{"compound": "outward diffusion of B at the Ru/Si-terminated CsCl-type RuSi(110) surface", "system": "1.4 B atoms/nm², from its most stable site up to 2.15 Å deep to that on the surface", "method": "rev-vdW-DF2 + harmonic transition-state theory", "remark": "not checked against measurements; a host atom moved far off its site", "log₁₀[k(200 °C)/s⁻¹]": 12.6, "log₁₀[k(300 °C)/s⁻¹]": 12.6, "log₁₀[k(400 °C)/s⁻¹]": 12.7}
{"compound": "gas-phase reaction Al(N(CH3)2)2(CH3) → AlH(N(CH3)2)(CH3) + CH3NCH2", "method": "transition-state theory on PBE0-D3(BJ) with Lindemann falloff", "remark": "the same calculation in ωB97M-V missed its lab check on main-group rates; the saddle lies below the separated products", "log10 k (s⁻¹) at 300 °C in 100 Pa N2": -2.5}
{"compound": "B migration at Pt(111) (toward the bulk)", "system": "2.1 B atoms/nm², from its most stable site up to 2.15 Å deep to that 2.15 to 4.3 Å deep", "method": "RPBE + harmonic transition-state theory on rescaled rev-vdW-DF2 geometries and vibrations", "remark": "not checked against measurements", "log₁₀[k(200 °C)/s⁻¹]": -7.4, "log₁₀[k(300 °C)/s⁻¹]": -3.9, "log₁₀[k(400 °C)/s⁻¹]": -1.4}
{"compound": "phosphosilicate glass with one P to eight Si (modelled as Si32P4O74)", "system": "reaction Si-O + H2O → Si-OH + H-O of one molecule with one Si-O bond, at one 1.62 Å bond picked for a low transition state, with the attacked Si bonded to 4 O, and the leaving O to 2 Si at an angle of 132° to the bond", "method": "transition-state theory on r2SCAN+rVV10", "remark": "not checked against measurements; the glass is a bond-switching model; may be several orders of magnitude too high; no tunnelling or back reaction", "intrinsic rate constant at 25 °C with the molecule in place at the bond (log10 of the value in s⁻¹)": 0.9, "log₁₀ of the pseudo-first-order rate constant per bond in s⁻¹, in equilibrium with gas at 1 bar and 25 °C": 0.8}
{"compound": "outward oxygen transport at the (111)-oriented rhodium surface", "system": "the most weakly bound atom of an adsorbed layer of 10.6 O atoms/nm² (6 per cell), with the others left on the surface, from its most stable site 2.15 to 4.3 Å deep to that up to 2.15 Å deep", "method": "RPBE + harmonic transition-state theory on rescaled rev-vdW-DF2 geometries and vibrations", "remark": "not checked against measurements", "log₁₀[k(200 °C)/s⁻¹]": -1.1, "log₁₀[k(300 °C)/s⁻¹]": 1.4, "log₁₀[k(400 °C)/s⁻¹]": 3.1}
{"compound": "N migration at W(110) (toward the bulk)", "system": "1.8 N atoms/nm², from its most stable site up to 2.15 Å deep to that 2.15 to 4.3 Å deep", "method": "RPBE + harmonic transition-state theory on rescaled rev-vdW-DF2 geometries and vibrations", "log₁₀[k(200 °C)/s⁻¹]": -4.7, "log₁₀[k(300 °C)/s⁻¹]": -1.6, "log₁₀[k(400 °C)/s⁻¹]": 0.5}
{"compound": "H in-diffusion at Al-terminated RuAl(100)", "system": "1.4 H atoms/nm², from its most stable site on the surface to that up to 2.15 Å deep, no tunneling", "method": "r2SCAN+rVV10 + harmonic transition-state theory on rescaled rev-vdW-DF2 geometries and vibrations", "remark": "not checked against measurements", "log₁₀[k(200 °C)/s⁻¹]": -0.7, "log₁₀[k(300 °C)/s⁻¹]": 1.7, "log₁₀[k(400 °C)/s⁻¹]": 3.4}
{"compound": "the gas-phase reaction Al(CH3)2Cp → Al(CH2)Cp + CH4", "method": "transition-state theory on r2SCAN-D4//PBE0-D3(BJ) with Lindemann falloff", "remark": "the same calculation in ωB97M-V missed its lab check on main-group rates", "log10 k (s⁻¹) at 300 °C in 100 Pa N2": -13.8}